1. AlInLa₂Pd₄ [#164]: GGA-PBEsol (remark: without LO-TO splitting) maximum zone-center phonon frequency (no LO-TO splitting) 244 cm^-1